First-principles data

r2SCAN run on rhombohedral Ta₆C₃N (R3, No. 146), (2-1-13) face finished: surface energy = 2.76 J/m²
r2SCAN run on CaLa2C (P-3m1), (0001) surface finished: surface energy = 0.50 J/m²
r²SCAN+rVV10 run on orthorhombic YInSe₃ (Pnma, No. 62), (001) face finished: surface energy = 0.36 J/m²
r²SCAN+rVV10 run on 2H-TaS2 (P63/mmc), (10-12) surface finished: surface energy = 0.82 J/m²
r²SCAN+rVV10 run on ZnInGeAs3 (Cm), (112) surface finished: surface energy = 0.78 J/m²
r2SCAN run on tetragonal MgTiGa₂ (P4/mmm, No. 123), (103) face finished: surface energy = 1.08 J/m²
r2SCAN run on Nb3Co3C (Fd-3m), (311) surface finished: surface energy = 2.75 J/m²
PBEsol run on hexagonal Sc₄TlAl (P-6m2, No. 187), (21-30) face finished: surface energy = 1.39 J/m²
r²SCAN+rVV10 run on tetragonal Zr₃As (P4₂/n, No. 86), (211) face finished: surface energy = 1.99 J/m²
r2SCAN run on PmAg3Te3 (R-3), (10-11) surface finished: surface energy = 0.31 J/m²
r2SCAN run on rhombohedral CsCeS₂ (R-3m, No. 166), (10-14) face finished: surface energy = 0.35 J/m²
r2SCAN run on orthorhombic MgPdAl (Imma, No. 74), (011) face finished: surface energy = 1.42 J/m²
r2SCAN run on orthorhombic Mn₂FeCoP₂ (Pmc2₁, No. 26), (001) face finished: surface energy = 1.85 J/m²
r2SCAN run on tetragonal LiCuO (I4/mmm, No. 139), (110) face finished: surface energy = 0.46 J/m²
rev-vdW-DF2 run on Bi3Sb (R3m), (0001) surface finished: surface energy = 0.31 J/m²
r2SCAN run on cubic Sc₃MgO (Pm-3m, No. 221), (111) face finished: surface energy = 1.35 J/m²
r²SCAN+rVV10 run on Sc4TaN5 (Immm), (105) surface finished: surface energy = 1.71 J/m²
r²SCAN+rVV10 run on Cd2Sn2SbP3 (C2), (001) surface (remark: may be polar) finished: surface energy = 0.75 J/m²
r2SCAN run on orthorhombic Ag₂MgSiS₄ (Pmn2₁, No. 31), (010) face finished: surface energy = 0.24 J/m²
r²SCAN+rVV10 run on hexagonal Tl (P6₃/mmc, No. 194), (21-30) face finished: surface energy = 0.53 J/m² [experiment: Tl (phase not stated): mean surface energy 0.562 J/m² (545 K, in vacuum or argon)]
r2SCAN run on Ga7Ti(BF4)8 (P1), (100) surface finished: surface energy = 0.11 J/m²
r2SCAN run on orthorhombic Ta₄Ga₂C (Pbam, No. 55), (120) face finished: surface energy = 2.42 J/m²
r2SCAN run on orthorhombic Zr₃GaO (Cmcm, No. 63), (130) face finished: surface energy = 1.57 J/m²
r2SCAN run on monoclinic Ni₃PdSi₄ (P2₁/m, No. 11), (012) face, spin-unpolarized finished: surface energy = 1.54 J/m²